PBEsol gives the (010) facet of Mg-Ru-Ga compound MgRuGa2 (#14) (d_slab = 3.7 Å) a work function of 3.92 eV.